We ran WC on TaRhP (P$\bar{6}$2m) and found that its D(E) averaged from about 0.2 eV below to about 0.2 eV above E$_{F}$ is 0.539 states/eV per atom.
When Y$_{2}$ScZn$_{3}$ (P4/mmm) is calculated with hybrid DFT (HSE06), the D(E) averaged from about 0.2 eV below to about 0.2 eV above E$_{F}$ is 0.705 states/eV per atom.
We ran DFT (PBEsol) on Pt₂WV (Cmmm) and found that its D(E) averaged from about 0.2 eV below to about 0.2 eV above E$_{F}$ is 0.833 states/eV per atom, its ⟨v$_{F}$⟩ is 3.738 10⁵ m/s, its Hill shear modulus is 160.8 GPa, its Young's modulus (Voigt–Reuss–Hill average) is 408.7 GPa, its direction-averaged Drude plasma frequency is 5.897 eV and its bulk resistivity × MFP, directional mean is 7.931 10⁻¹⁶ Ω m².
When Sr$_{2}$Ru$_{4}$Si$_{2}$AsP (Amm2) is calculated with DFT (PBEsol), the D(E) averaged from about 0.2 eV below to about 0.2 eV above E$_{F}$ is 0.469 states/eV per atom.
We ran DFT (PBEsol) on Cu$_{3}$AsS$_{4}$ (P$\bar{4}$3m) (+3% biaxial (111) strain at constant perpendicular cell length) and found that its D(E) averaged from about 0.2 eV below to about 0.2 eV above E$_{F}$ is 0.415 states/eV per atom, its E(ε) − E(0) is 18.02 meV per atom and its mean in-plane normal stress in the tension-positive convention is 5.031 GPa.
When Ag$_{3}$Pt$_{5}$ (Amm2) is calculated with r2SCAN+rVV10+SOC (remark: doubtful), the D(E) averaged from about 0.2 eV below to about 0.2 eV above E$_{F}$ is 0.715 states/eV per atom.
When TiRh$_{2}$In (Fm$\bar{3}$m) is calculated with DFT (PBEsol), the D(E) averaged from about 0.2 eV below to about 0.2 eV above E$_{F}$ is 0.932 states/eV per atom and the ⟨v$_{F}$⟩ is 2.436 10⁵ m/s.
When Ta2NbW3 (Cmmm) is calculated with HISS+SOC, the D(E) averaged from about 0.2 eV below to about 0.2 eV above E$_{F}$ is 0.652 states/eV per atom.
When TiCuIn (P6$_{3}$/mmc) is calculated with DFT (r2SCAN), the D(E) averaged from about 0.2 eV below to about 0.2 eV above E$_{F}$ is 0.872 states/eV per atom.
We ran DFT (r2SCAN) on Cu4Ni (C2/m) (on the lattice of Cu4Al) and found that its D(E) averaged from about 0.2 eV below to about 0.2 eV above E$_{F}$ is 0.440 states/eV per atom, its direction-averaged Drude plasma frequency is 6.467 eV and its bulk resistivity × MFP, directional mean is 7.961 10⁻¹⁶ Ω m².
We ran PBEsol+SOC on BaCo2Ge2 (I4/mmm) and found that its D(E) averaged from about 0.2 eV below to about 0.2 eV above E$_{F}$ is 0.401 states/eV per atom.
We ran optB86b-vdW on TiVSi$_{2}$ (Pmc2$_{1}$) and found that its D(E) averaged from about 0.2 eV below to about 0.2 eV above E$_{F}$ is 0.693 states/eV per atom.
When SrNiCu$_{2}$ (R3m) is calculated with AM05, the D(E) averaged from about 0.2 eV below to about 0.2 eV above E$_{F}$ is 0.465 states/eV per atom and the ⟨v$_{F}$⟩ is 5.282 10⁵ m/s.
When CdSnTe$_{2}$ (R$\bar{3}$m) (lattice parameters set to PbSnTe$_{2}$ values) is calculated with r2SCAN+rVV10, the D(E) averaged from about 0.2 eV below to about 0.2 eV above E$_{F}$ is 0.122 states/eV per atom.
When BaPd$_{2}$Si (R$\bar{3}$m) is calculated with optB88-vdW, the D(E) averaged from about 0.2 eV below to about 0.2 eV above E$_{F}$ is 0.593 states/eV per atom and the ⟨v$_{F}$⟩ is 5.735 10⁵ m/s.
We ran TASK on InAl3BSb5 (R3m) and found that its D(E) averaged from about 0.2 eV below to about 0.2 eV above E$_{F}$ is 0.026 states/eV per atom.